Simulation summary

Crystal & Space group & System & Method & Remark & Result \\
\hline
substitutional Cl on the O site in amorphous In-Ga-O (In:Ga = 1:1) & - & O site originally coordinated by two Ga at 1.98 and 2.04 Å and two In at 2.16 and 2.54 Å & DD-PBE0 & a learned potential made the glass; not checked against measurements; one site in one model & Fermi level, counted upwards from the conduction band minimum, at which the ion takes two electrons and parts into a neutral O vacancy and a distant ion (charge +1) 0.84 eV \\
interstitial O atom in the vicinity of the a-SiO2/a-InGaZnO4 interface & - & 1.8 Å into the amorphous InGaZnO4 from interface 1, bonded to 1 In + 1 Si + 1 Zn at charge +2, bonded to 1 In + 1 Si + 1 Zn at charge -2, Fermi level at the VBM of amorphous InGaZnO4, against O2 molecules & r²SCAN & one site in one model; includes a wider rearrangement of the stack; the defect moves or rebonds away from this site; not converged with the cell's size; its depth differs with its charge; not checked against measurements & formation energy of the defect with charge q = -2 2.66 eV \\
reaction Ru(EtCp)2* → Ru(cyclo[C(CHCH3)CHCHCHCH])(EtCp)* + H* on Ru(0001) precovered with 7.5 CO per nm² & - & slab area 1.59 × 10⁻¹⁴ cm² per cell & r²SCAN+rVV10//rev-vdW-DF2 & the same calculation in rev-vdW-DF2 missed its lab check on clean surfaces' barriers; any barrier to entering the layer is left out & TS energy vs. gas-phase reactant -1.77 eV \\
gaseous SiF(OH) & - & name: fluoro(hydroxo)silicon & binary-encounter-Bethe (BEB) theory on G0W0 levels//ωB97X-D3(BJ) & not checked against measurements & total electron-impact ionization cross section at 12 eV 0.195 Å²; total electron-impact ionization cross section at 15 eV 0.688 Å²; total electron-impact ionization cross section at 20 eV 1.83 Å²; total electron-impact ionization cross section at 30 eV 3.70 Å²; total electron-impact ionization cross section at 50 eV 5.39 Å²; total electron-impact ionization cross section at 70 eV 5.91 Å² \\
InGaZnO4 (amorphous) & - & O atom (bonded to 1 In, 1 Ga and 1 Zn; 3.17 Å from the defect) at interstitial H (charge +1; as a hydroxyl; nearest metals Ga at 2.6 Å, In at 2.7 Å, In at 2.7 Å, Ga at 3.0 Å and Zn at 3.4 Å) & r²SCAN & such values missed their lab check; a learned potential made the glass; includes a lasting rearrangement of the glass & nuclear quadrupole coupling constant C_Q of ¹⁷O 4.07 MHz; η_Q 0.19 \\
alpha-gallium mononitride & - & P_N–P_N center, charge +1, spin 1/2, about Cs symmetry, nucleus: P with 4 Ga at 2.23 to 2.29 Å, part of the defect and with the most spin, mean of 2 alike & PBEsol on HSE06 geometries & this charge is never the stable one & ∫(ρ↑ − ρ↓) dV over the atom's Voronoi cell 0.241 electrons \\
H/Ge(111) at 1 ML coverage (one H atop each surface Ge) & - & band of the antisymmetric C-H stretch of CH3 bonded to N (the lower in wavenumber of 2 such; 9 modes per cell) at the reacting site after the step Ge-H* + Hf(NMe2)4 → Ge-Hf(NMe2)3* + HNMe2, computational cell 1.2 nm² in area & rev-vdW-DF2 & not checked against measurements; the product may have lower forms & IR intensity per cell from the dynamic dipole normal to the surface 110 km/mol \\
m-hafnium(IV) oxide & - & Sn_Hf–O_i center, charge +1, spin 1/2, about C1 symmetry, nucleus: O with 1 Sn at 2.03 Å, 2 Hf at 2.08 to 2.13 Å and 1 O at 2.32 Å, 2.32 Å from the atom with the most spin & DD-PBE0 on HSE06 geometries & - & ¹⁷O A_iso -13.7 MHz; electron–nuclear dipolar coupling constant T for ¹⁷O (A∥ = A_iso + 2T) -12.4 MHz; ¹⁷O quadrupole coupling constant -4.17 MHz; ∫(ρ↑ − ρ↓) dV over the atom's Voronoi cell 0.069 electrons \\
amorphous InZnO_x (In/Zn = 1/5) & - & O atom (bonded to 4 Zn; 2.79 Å from the defect) at an O vacancy holding one H (charge -1; as H on metal; the missing O was bonded to 4 Zn; nearest metals Zn at 1.9 Å, Zn at 1.9 Å, Zn at 2.0 Å, Zn at 2.5 Å and In at 3.0 Å) & r²SCAN & not checked against measurements; a learned potential made the glass; it may ionize in a larger cell; metals trap two of the electrons, and in HSE06 such forms are almost never as stable as charge +1; without the cell's charged background, about 0.2 eV higher per unit of positive charge; with the core hole its sign may differ & ΔE_B(O 1s, initial state) with respect to the pristine-film O average 0.28 eV; O 1s binding energy shift in the initial-state approximation, relative to the same atom without the defect -0.01 eV \\
amorphous In-Ga-Zn oxide (In:Ga:Zn = 1:1:2) & - & Zn atom (bonded to 4 O; 2.59 Å from the defect) at interstitial H (charge +1; as a hydroxyl; nearest metals Zn at 2.4 Å, Zn at 2.6 Å, Zn at 2.8 Å, Ga at 2.9 Å and In at 3.0 Å) & HSE06 on r²SCAN geometries & such values missed their lab check; a learned potential made the glass; includes a lasting rearrangement of the glass & C_Q (e²qQ/h) of ⁶⁷Zn 18.4 MHz \\
clean GaAs(110) & - & reaction Te (adatom) + As (top layer) → Te (top layer) + As (adatom) (an adatom's exchange into the top layer), 1.35 nm² cell & transition-state theory on RPBE//r²SCAN+rVV10 & not checked against measurements & log10 k (k in s⁻¹) at 400 °C 7.0; log10 k (k in s⁻¹) at 550 °C 8.1; log10 k (k in s⁻¹) at 700 °C 8.8 \\
(01-12) InF3 & - & ligand transfer F* + AlH(CH3)2 → H* + AlF(CH3)2, which hands H to a top In atom (originally bonded to 6 F), periodic surface cell, 1.17 nm² in area & r²SCAN+rVV10 & this method missed its lab check on barriers; no saddle was found; the barrier from the intact adsorbed state is unknown & activation barrier relative to the initial state 0.00 eV; overall activation barrier including product desorption (maximum energy increase from any state to a subsequent one) 1.93 eV \\
aqueous oxidation of the Si-H bond of Si(SiH3)2(OH)-H (a cluster model of silicon) by H2O2 with F⁻ & - & 3 more H2O in the explicit shell, preassociated etchant at 1 mol/L, alternative to the lowest route, oxidation via several elementary steps & ωB97M-V/SMD//B3LYP-D4 & this method missed its lab check; probably too high, as this functional overestimates saddles with a long O-O bond & overall free-energy barrier ΔG‡ (25 °C, largest climb from the reactants or any earlier minimum) 104.9 kJ/mol \\
pristine C54 TiSi2(001) & - & surface Ti atom (bonded to 8 Si, and to C of the adsorbate; 0.1 Å above the adsorbate-free surface's top heavy atom) beside intact adsorbed BMe3, areal coverage of 0.64 per square nanometer & RPBE ΔSCF on r²SCAN+rVV10 geometries & its lab check passed, but had no case like this; the thin slab distorts; the surface is metastable, as it has a lower form; a bond of the surface opens & ΔE_B(Ti 2p3/2) relative to the substrate line 0.72 eV \\
amorphous multicomponent oxide with In, Ga and Zn cations in a mole ratio of 1:3:6 & - & O atom (bonded to 1 Ga and 2 Zn; 3.51 Å from the defect) at interstitial H (charge -1; as a hydroxyl; nearest metals Zn at 2.6 Å, Zn at 2.6 Å, Zn at 2.6 Å, Ga at 2.7 Å and Zn at 2.7 Å) & HSE06 on r²SCAN geometries & such values missed their lab check; a learned potential made the glass; metals trap two of the electrons, and in HSE06 such forms are almost never as stable as charge +1; includes a lasting rearrangement of the glass & nuclear quadrupole coupling constant C_Q of ¹⁷O -5.10 MHz \\
amorphous GaZnO_x (Ga/Zn = 2/1) & - & Zn atom (bonded to 4 O; 3.43 Å from the defect) at an O vacancy holding one H (charge -1; as H on metal; the missing O was bonded to 3 Ga; nearest metals Ga at 1.7 Å, Ga at 1.8 Å, Ga at 2.2 Å, Zn at 2.9 Å and Ga at 3.1 Å) & r²SCAN & such values missed their lab check; a learned potential made the glass; metals trap two of the electrons & C_Q (e²qQ/h) of ⁶⁷Zn 22.7 MHz; η_Q 0.31 \\
4H-carborundum & - & B_C–Cl_C center, 4H polytype, charge -1, spin 1/2, on the hexagonal site of C and the quasi-cubic site of C, about C1 symmetry, nucleus: Cl with 3 Si at 2.20 to 2.45 Å, part of the defect, 2.45 Å from the atom with the most spin & HSE06 & the isotropic part lacks core polarization; in a test radical the isotropic part was over 25% off the all-electron value & smallest-magnitude principal value of the ³⁵Cl hyperfine tensor 39.3 MHz; intermediate-magnitude principal value of the ³⁵Cl hyperfine tensor 39.5 MHz; chlorine-35 hyperfine interaction principal value of greatest magnitude 47.0 MHz \\
cyclo[C(O)CCHCHCHCH]_ads → cyclo[CCCHCHCHCH]_ads + O_ads at the iridium (100) surface & - & - & rev-vdW-DF2 & this method missed its lab check & barrier height from the adsorbed reactant to the transition state 1.33 eV \\
polar orthorhombic (Pca21) Hf0.5Zr0.5O2 with La on 6.25% of the cation sites and W on 3.12% of the cation sites & - & zero stress, one Zr15Hf14La2WO64 SQS supercell, coherent switching path through the t-phase & r²SCAN+rVV10 & this method missed its lab check; real films switch at far lower fields & intrinsic coercive field for forward switching, from the steepest slope of the energy path 9.9 MV/cm; intrinsic coercive field from max. dE/dP along the path, backward switching 11.6 MV/cm \\
hexafluorobutadiene adsorbed on bare MgO(100) & - & molecular adsorbate, areal density 0.71 nm⁻² & r²SCAN+rVV10 & at best metastable, as a reacted form is lower in r2SCAN+rVV10 & net Bader charge of the adsorbate -0.43 e; adsorbate-induced shift of the vacuum level 0.94 eV \\
bixbyite yttrium sesquioxide & - & N_O defect, charge +2, C1 symmetry, local vibrational mode: the only one, mainly a stretch of O-N & PBEsol at r²SCAN's lattice & its lab check passed, but had no case like this & harmonic vibrational wavenumber 1034 cm-1 \\
monoclinic ZrO2 & P21/c & Hf on Zr's site next to interstitial O, charge +1, spin 1/2, about C1 symmetry, nucleus: Zr with 8 O at 2.10 to 2.30 Å, 2.19 Å from the atom with the most spin & PBEsol on HSE06 geometries & this charge is never the stable one; the isotropic part is numerically unsure by about 3 MHz; the isotropic part lacks core polarization & isotropic ⁹¹Zr HFCC 6.90 MHz \\
amorphous InGaO_x (In/Ga = 3/1) & - & O atom (bonded to 4 In; 3.98 Å from the defect) (the lower in coupling of 2 such) at interstitial H (charge +1; as a hydroxyl; nearest metals In at 2.6 Å, In at 2.6 Å, In at 2.6 Å, In at 2.8 Å and In at 3.2 Å) & LAK on r²SCAN geometries & such values missed their lab check; a learned potential made the glass; includes a lasting rearrangement of the glass & nuclear quadrupole coupling constant C_Q of ¹⁷O -2.22 MHz \\
V_Si near the interface of SiO2 on strain-relaxed Si0.75Ge0.25(001) & - & 3.8 Å from interface 1 on the Si0.75Ge0.25 side, at a site with 1 Ge and 3 Si nearest neighbours & HISS & one site in one model; one charge is only metastable; includes a wider rearrangement of the stack; the carrier is trapped on other atoms nearby; its rebonding leaves an atom further out short of a bond; the defect moves or rebonds away from this site; not converged with the cell's size; the same calculation in HSE06 missed its lab check & -1/-2 trap level above the Si0.75Ge0.25 valence band edge 1.35 eV \\
gallium(III) antimonide & F-43m & under uniaxial tension along [221], all other stress components relaxed & r²SCAN & - & length of the most stretched Ga–Sb bond at 12.5% tensile strain 2.868 angstrom; length of the most stretched Ga–Sb bond at 15% tensile strain 2.922 angstrom; length of the most stretched Ga–Sb bond at 17.5% tensile strain 2.979 angstrom; length of the most stretched Ga–Sb bond at 20% tensile strain 3.057 angstrom; length of the most stretched Ga–Sb bond at 21.2% tensile strain 3.086 angstrom; length of the most stretched Ga–Sb bond at 22.5% tensile strain 3.186 angstrom \\
zinc-blende-type AlN alloyed with Ga and La at cation fractions of 8.33% and 8.33%, respectively & - & 0 GPa, Al40Ga4La4N48 quasirandom supercell, single configuration & LDA & not checked against measurements & energy difference from the wurtzite phase, E − E_wurtzite 43.5 meV per formula unit \\
low quartz (silicon(IV) oxide) & - & C_O–Cu_i center, net spin moment: 2 μB for charge +1, 1 μB for charge 0 & r²SCAN & the spin is unsure; this method missed its lab check & donor level (0/+) above E_v 2.30 eV; donor ionization energy (0/+) 4.31 eV \\
bulkward diffusion of H at tetragonal-phase MoSi2(110) (Mo/Si termination) & - & 9.3 H atoms per nm² adsorbed (5 per cell), weakest-bound atom only, from the most stable surface site to the most stable site no deeper than 2.15 Å, remaining H left on the surface, over-the-barrier only & RPBE + harmonic transition-state theory on rescaled rev-vdW-DF2 geometries and vibrations & not checked against measurements; metastable, as a structure with two adatoms bonded lies lower & log₁₀ k (T = 200 °C, k in s⁻¹) -0.9; log₁₀ k (T = 300 °C, k in s⁻¹) 1.6; log₁₀ k (T = 400 °C, k in s⁻¹) 3.3 \\
Cd–Te bond cleavage in Cd(OH)(H2O)2-TeH (a cluster model of CdTe) by HBr in aqueous solution & - & reactants plus 3 explicit H2O, preformed etchant complex conc. 1 M, incoming group attaches to the metal first & LC-ωPBE-D3(BJ)/SMD//B3LYP-D4 & this method missed its lab check; the change with temperature is unreliable; the metal has fewer neighbors than in many solids, so may react far more easily than its film; the metal may hold too few waters; ωB97M-V's barriers on metals are below measured ones & common logarithm of the transition-state theory (TST) rate per bond per second with 1 molar pre-associated etchant at 80 °C 5.5 \\
ferroelectric Pca2_1 HfO2(001) film sandwiched between Mo(110) electrodes under short-circuit conditions & - & 8 cation planes thick, bcc Mo strained to fit the film, abrupt single-domain model, polarization counted from cubic fluorite, with 1/2 O added for each outermost cation at its top interface & RPBE on r²SCAN+rVV10 geometries & not checked against measurements; such voltages were far off in lab checks, mostly with the wrong sign & built-in bias V_bi (TE minus BE electron barrier, D = 0) -0.35 V \\
gaseous BMe2(OtBu) & - & name: (tert-butoxy)dimethylborane & binary-encounter-Bethe (BEB) theory on G0W0 levels//ωB97X-D3(BJ) & this method missed its lab check & maximum total electron ionization cross section σ_max 21.5 Å² \\
hydroxylated (111) surface of bixbyite-type In2O3 with a bridging OH coverage of 3.4 nm⁻² & - & surface O atom (bonded to H and In, and to In of the adsorbate; 0.8 Å above the adsorbate-free surface's top heavy atom) beside the adsorbed product of the step O-InMe2* + H2O → O-InMe(OH)* + CH4 (earlier: InMe3 binds at O-H and loses Me as CH4), areal coverage of 0.56 per square nanometer & r²SCAN ΔSCF on r²SCAN+rVV10 geometries & its lab check passed, but had no case like this; the product may have lower forms & O 1s binding energy (referenced to the vacuum level of the adsorbate-free surface, calibrated to one measured line) 535.83 eV; ΔE_B(O 1s) relative to the substrate line 1.96 eV; initial-state contribution to the O 1s core-level shift relative to the substrate peak 0.71 eV; final-state relaxation term in BE(O 1s) − BE(substrate O 1s) 1.25 eV \\